First-principles data

Within transition-state theory on RPBE with r²SCAN+rVV10's prefactor, an individual iridium atom adsorbed on the (0001) surface of ruthenium under an equibiaxial compressive strain of 3% (remark: not checked against measurements) is found to have a rate per path of hopping in the easiest direction (25 °C) of 1.4e+06 s⁻¹, a rate per path of hopping in the easiest direction (100 °C) of 2.4e+07 s⁻¹, a rate per path of hopping in the easiest direction (250 °C) of 6.6e+08 s⁻¹ and a rate per path of hopping in the easiest direction (400 °C) of 4.1e+09 s⁻¹.
an isolated Mo adatom on Mo(110) biaxially compressed by 1.5% was studied in transition-state theory on PBEsol with r²SCAN+rVV10's prefactor (remark: not checked against measurements), where its rate per path of hopping in the easiest direction (25 °C) equals 200 s⁻¹, its rate per path of hopping in the easiest direction (100 °C) equals 20000 s⁻¹, its rate per path of hopping in the easiest direction (250 °C) equals 4e+06 s⁻¹ and its rate per path of hopping in the easiest direction (400 °C) equals 7.4e+07 s⁻¹.
Within transition-state theory on PBEsol with r²SCAN+rVV10's prefactor, a single Ir adatom on Cu(100) under 1.5% of biaxial compression (remark: not checked against measurements) is found to have a rate per path of hopping in the easiest direction (25 °C) of 1.7e-07 s⁻¹, a rate per path of hopping in the easiest direction (100 °C) of 0.0013 s⁻¹, a rate per path of hopping in the easiest direction (250 °C) of 32 s⁻¹ and a rate per path of hopping in the easiest direction (400 °C) of 8900 s⁻¹.
an adsorbed Al monomer on clean TaN(100) (cubic, distorted) was studied in transition-state theory on r²SCAN+rVV10 with rev-vdW-DF2's prefactor (remark: this method missed its lab check on barriers; the slab's magnetism may be an artefact; a soft, vacancy-free slab, unlike the real crystal), where its rate per path of hopping in the easiest direction (25 °C) equals 0.085 s⁻¹, its rate per path of hopping in the easiest direction (100 °C) equals 47 s⁻¹, its rate per path of hopping in the easiest direction (250 °C) equals 62000 s⁻¹ and its rate per path of hopping in the easiest direction (400 °C) equals 3.4e+06 s⁻¹.
a single Cu adatom on Ir(111) was studied in transition-state theory on PBEsol with r²SCAN+rVV10's prefactor (remark: the same calculation in r2SCAN+rVV10 missed its lab check on barriers), where its rate per path of hopping in the easiest direction (25 °C) equals 4.3e+09 s⁻¹, its rate per path of hopping in the easiest direction (100 °C) equals 1.5e+10 s⁻¹ and its rate per path of hopping in the easiest direction (250 °C) equals 6.3e+10 s⁻¹.
an individual Ru atom on the (0001) surface of Re was studied in transition-state theory on PBEsol with r²SCAN+rVV10's prefactor (remark: the same calculation in r2SCAN+rVV10 missed its lab check on barriers), where its rate per path of hopping in the easiest direction (25 °C) equals 1500 s⁻¹, its rate per path of hopping in the easiest direction (100 °C) equals 120000 s⁻¹, its rate per path of hopping in the easiest direction (250 °C) equals 1.7e+07 s⁻¹ and its rate per path of hopping in the easiest direction (400 °C) equals 2.8e+08 s⁻¹.
Within transition-state theory on rev-vdW-DF2, a single Ir adatom on the bare Ti termination of TiN(111) (remark: the same calculation in r2SCAN+rVV10 missed its lab check on barriers; the program warned about an electronic state) is found to have a rate per path of hopping in the easiest direction (25 °C) of 9e+06 s⁻¹, a rate per path of hopping in the easiest direction (100 °C) of 1e+08 s⁻¹, a rate per path of hopping in the easiest direction (250 °C) of 1.6e+09 s⁻¹ and a rate per path of hopping in the easiest direction (400 °C) of 7.6e+09 s⁻¹.
a single Cu adatom on diamond(111), with one H on each top C atom was studied in transition-state theory on r²SCAN+rVV10 (remark: this method missed its lab check on barriers; a lower site between the capping atoms may have been missed; the search for paths was incomplete; only a scale, as the barrier is under 3 kT), where its rate per path of hopping in the easiest direction (25 °C) equals 6e+11 s⁻¹, its rate per path of hopping in the easiest direction (100 °C) equals 6.5e+11 s⁻¹, its rate per path of hopping in the easiest direction (250 °C) equals 7.2e+11 s⁻¹ and its rate per path of hopping in the easiest direction (400 °C) equals 7.6e+11 s⁻¹.
an individual Mo atom on the (110) surface of Ag was studied in transition-state theory on r²SCAN+rVV10 (remark: this method missed its lab check on barriers; the adatom is metastable, as it's lower once it enters or rearranges the surface; the prefactor is assumed, and may be tenfold off), where its rate per path of hopping in the easiest direction (25 °C) equals 1.1e+09 s⁻¹, its rate per path of hopping in the easiest direction (100 °C) equals 5.6e+09 s⁻¹, its rate per path of hopping in the easiest direction (250 °C) equals 3.5e+10 s⁻¹ and its rate per path of hopping in the easiest direction (400 °C) equals 9.6e+10 s⁻¹.
Within transition-state theory on PBEsol with r²SCAN+rVV10's prefactor, an individual N atom on the (111) surface of Al (remark: the same calculation in r2SCAN+rVV10 missed its lab check on barriers) is found to have a rate per path of hopping in the easiest direction (25 °C) of 9.4 s⁻¹, a rate per path of hopping in the easiest direction (100 °C) of 2700 s⁻¹, a rate per path of hopping in the easiest direction (250 °C) of 1.7e+06 s⁻¹ and a rate per path of hopping in the easiest direction (400 °C) of 6.3e+07 s⁻¹.
an individual Cl atom on the (111) surface of Ni was studied in transition-state theory on RPBE (remark: the same calculation in r2SCAN+rVV10 missed its lab check on barriers), where its rate per path of hopping in the easiest direction (25 °C) equals 2e+10 s⁻¹ and its rate per path of hopping in the easiest direction (100 °C) equals 5.4e+10 s⁻¹.
Within transition-state theory on r²SCAN+rVV10, an adsorbed F monomer on clean α-Al2O3(0001) (remark: this method missed its lab check on barriers; may depend on the cell and k-mesh) is found to have a rate per path of hopping in the easiest direction (25 °C) of 1.5e-28 s⁻¹, a rate per path of hopping in the easiest direction (100 °C) of 2.3e-20 s⁻¹, a rate per path of hopping in the easiest direction (250 °C) of 5.1e-11 s⁻¹ and a rate per path of hopping in the easiest direction (400 °C) of 7.8e-06 s⁻¹.
a single Pb atom adsorbed on monolayer MoS2 was studied in transition-state theory on HSE06//r²SCAN+rVV10 (remark: the same calculation in r2SCAN+rVV10 missed its lab check on barriers; the prefactor is assumed, and may be tenfold off; only a scale, as the barrier is under 3 kT), where its rate per path of hopping in the easiest direction (400 °C) equals 1.1e+12 s⁻¹.
a single Ru adatom on W(110) with Al in a quarter of its top layer was studied in transition-state theory on PBEsol with r²SCAN+rVV10's prefactor (remark: not checked against measurements; the added element's arrangement is assumed), where its rate per path of hopping in the easiest direction (25 °C) equals 2.6e-09 s⁻¹, its rate per path of hopping in the easiest direction (100 °C) equals 4.1e-05 s⁻¹, its rate per path of hopping in the easiest direction (250 °C) equals 2.5 s⁻¹ and its rate per path of hopping in the easiest direction (400 °C) equals 1100 s⁻¹.
a Pd monomer on bare GaN(10-10) was studied in transition-state theory on rev-vdW-DF2 with r²SCAN+rVV10's prefactor (remark: the same calculation in r2SCAN+rVV10 missed its lab check on barriers), where its rate per path of hopping in the easiest direction (25 °C) equals 18000 s⁻¹, its rate per path of hopping in the easiest direction (100 °C) equals 760000 s⁻¹, its rate per path of hopping in the easiest direction (250 °C) equals 5.3e+07 s⁻¹ and its rate per path of hopping in the easiest direction (400 °C) equals 5.6e+08 s⁻¹.
Within transition-state theory on r²SCAN+rVV10 with RPBE's prefactor, a single Co adatom on Co(0001) with Si in a quarter of its top layer (remark: not checked against measurements; the added element's arrangement is assumed; only a scale, as the barrier is under 3 kT) is found to have a rate per path of hopping in the easiest direction (250 °C) of 1.6e+11 s⁻¹ and a rate per path of hopping in the easiest direction (400 °C) of 3.1e+11 s⁻¹.
Within transition-state theory on RPBE with PBEsol's prefactor, an individual Si atom on the (0001) surface of Ti (remark: the same calculation in r2SCAN+rVV10 missed its lab check on barriers) is found to have a rate per path of hopping in the easiest direction (25 °C) of 9.9e+10 s⁻¹ and a rate per path of hopping in the easiest direction (100 °C) of 2.3e+11 s⁻¹.
Mn/W2N(001) (single adatom, clean surface, tetragonal β-Mo2N structure type) was studied in transition-state theory on r²SCAN+rVV10 with rev-vdW-DF2's prefactor (remark: this method missed its lab check on barriers; the adatom is metastable, as it's lower once it enters or rearranges the surface; the slab's magnetism may be an artefact; the surface is metastable, as it has a lower form), where its rate per path of hopping in the easiest direction (25 °C) equals 1700 s⁻¹, its rate per path of hopping in the easiest direction (100 °C) equals 130000 s⁻¹, its rate per path of hopping in the easiest direction (250 °C) equals 1.7e+07 s⁻¹ and its rate per path of hopping in the easiest direction (400 °C) equals 2.6e+08 s⁻¹.
Within transition-state theory on r²SCAN+rVV10, a single copper adatom on Ta(110) whose surface layer is a quarter W (remark: not checked against measurements; the added element's arrangement is assumed) is found to have a rate per path of hopping in the easiest direction (25 °C) of 3800 s⁻¹, a rate per path of hopping in the easiest direction (100 °C) of 210000 s⁻¹, a rate per path of hopping in the easiest direction (250 °C) of 1.9e+07 s⁻¹ and a rate per path of hopping in the easiest direction (400 °C) of 2.4e+08 s⁻¹.
a single Pt adatom on bare AlN(10-10) was studied in transition-state theory on r²SCAN+rVV10 (remark: this method missed its lab check on barriers), where its rate per path of hopping in the easiest direction (25 °C) equals 3.9 s⁻¹, its rate per path of hopping in the easiest direction (100 °C) equals 930 s⁻¹, its rate per path of hopping in the easiest direction (250 °C) equals 470000 s⁻¹ and its rate per path of hopping in the easiest direction (400 °C) equals 1.5e+07 s⁻¹.
a single Zn adatom on bare monoclinic ZrO2(-111) was studied in transition-state theory on rev-vdW-DF2 with r²SCAN+rVV10's prefactor (remark: the same calculation in r2SCAN+rVV10 missed its lab check on barriers; only a scale, as the barrier is under 3 kT), where its rate per path of hopping in the easiest direction (25 °C) equals 1e+12 s⁻¹, its rate per path of hopping in the easiest direction (100 °C) equals 1.8e+12 s⁻¹, its rate per path of hopping in the easiest direction (250 °C) equals 3.6e+12 s⁻¹ and its rate per path of hopping in the easiest direction (400 °C) equals 5.2e+12 s⁻¹.
Within transition-state theory on HSE06//r²SCAN+rVV10, a single Mo adatom on monolayer h-BN (remark: the same calculation in r2SCAN+rVV10 missed its lab check on barriers; the prefactor is assumed, and may be tenfold off; only a scale, as the barrier is under 3 kT) is found to have a rate per path of hopping in the easiest direction (25 °C) of 5.7e+12 s⁻¹, a rate per path of hopping in the easiest direction (100 °C) of 7.3e+12 s⁻¹, a rate per path of hopping in the easiest direction (250 °C) of 1e+13 s⁻¹ and a rate per path of hopping in the easiest direction (400 °C) of 1.4e+13 s⁻¹.
Within transition-state theory on r²SCAN+rVV10, an individual Ru adatom on Rh(111) in the presence of 0.25 ML of coadsorbed I (remark: not checked against measurements; the adatom is metastable, as it's lower once it enters or rearranges the surface; functionals disagree on its spin; the slab's magnetism may be an artefact; the added element's arrangement is assumed; the prefactor is assumed, and may be tenfold off) is found to have a rate per path of hopping in the easiest direction (25 °C) of 2.9e+07 s⁻¹, a rate per path of hopping in the easiest direction (100 °C) of 4.3e+08 s⁻¹, a rate per path of hopping in the easiest direction (250 °C) of 1e+10 s⁻¹ and a rate per path of hopping in the easiest direction (400 °C) of 6.1e+10 s⁻¹.